Computed values

PBE run on rhombohedral GaAlO3 (R3, #146) finished: total-energy difference E − E(ordered R32) = -1.452 meV/atom